CaTm2Te4 in P2/m, no. 10 | r²SCANh (remark: 4f levels left out) | calculated band gap: 1.42 eV
Th2ZnGa3 in Fmmm | r²SCAN | calculated band gap: 0.00 eV
alpha-AgSbS2 in C2/c, no. 15 | G0W0 with spin-orbit coupling | calculated band gap: 2.00 eV; vs measured: band gap 1.7 eV (miargyrite)
Ag4Ta7(AsF6)F42 in P1, no. 1 | HSE06 | calculated band gap: 3.10 eV
K2BeSe2 in Ibam, no. 72 | HSE06 | calculated band gap: 3.67 eV
monoclinic Y2O3 in C2/m | r²SCAN | calculated band gap: 4.59 eV; vs measured: Y2O3 (Ia-3): band gap 5.6 eV (approximate)
Ni2BiSb in P-6m2, no. 187, without spin polarization | r²SCAN+rVV10 | calculated band gap: 0.00 eV
La6UO12 in R-3, no. 148 | HSE06 | calculated band gap: 3.74 eV
Ni3Sn2Sb in Cmcm, no. 63 | r²SCAN | calculated band gap: 0.00 eV
NiSn2 in Pnnm, no. 58 | r²SCAN | calculated band gap: 0.00 eV
Na3GeO3(NH2) in P-1 | HSE06 | calculated band gap: 4.93 eV
Ca2PtSi in P21/m | r²SCAN | calculated band gap: 0.00 eV
BaY2Se4 in Pnma, no. 62 | HSE06 | calculated band gap: 2.21 eV
Zr48C in P-31m, no. 162, without spin polarization | r²SCAN | calculated band gap: 0.00 eV
Cu2HgSiS4 in Pmn21 | r²SCANh | calculated band gap: 1.45 eV
Hf7Ti(CN2)16 in C2, no. 5 | DD-r²SCANH with spin-orbit coupling | calculated band gap: 3.80 eV
C4H10N2S in P21/c, no. 14 | HSE06 | calculated band gap: 5.04 eV
CdO in Pm-3m | HSE06 | calculated band gap: 0.00 eV; vs measured: CdO (Fm-3m): optical gap 2.5 eV
Tl3Al13S21 in Cm, no. 8 | HSE06 | calculated band gap: 4.11 eV
post-perovskite CaPtO3 | HSE06 | calculated band gap: 3.10 eV
Sr16Zn7SnP16 in P1, no. 1 | HSEsol | calculated band gap: 0.87 eV
La2N2S in C2/c | HSE06 | calculated band gap: 1.25 eV
Ac3CoO6 in Cmc21 | r²SCAN+U | calculated band gap: 1.93 eV
CuBe2GaTe4 in I-42m, no. 121 | HSEsol | calculated band gap: 1.55 eV
BiInO2 in P63/mmc, no. 194 | r²SCAN | calculated band gap: 0.00 eV
CaZn(CO3)2 in R-3 | HSE06 | calculated band gap: 6.17 eV
Bi3ScTa12O36 in Cm, no. 8 | r²SCANh | calculated band gap: 4.26 eV
CaGa2S4 in Cccm | r²SCAN+rVV10 | calculated band gap: 3.01 eV; vs measured: CaGa2S4 (orthorhombic, Fddd): band gap 4.2 eV
Nd5AgSe8 in I-4, no. 82 | GW (G₀W₀@r²SCAN) (remark: 4f levels left out) | calculated band gap: 2.50 eV
ScCd2 in P6/mmm, no. 191 | r²SCAN | calculated band gap: 0.00 eV
Mn16GeSi15O48 in P1, no. 1 | PBE0 | calculated band gap: 4.86 eV
Y3InO in Pm-3m | r²SCAN+rVV10 | calculated band gap: 0.00 eV